Computed values

[PET-OMat-S (machine-learned potential)] FePTe [P21/c]: volume per atom = 16.7 Å3/atom
[SCAN] Zr2ZnAl [Pmmm]: volume per atom = 18.6 Å3/atom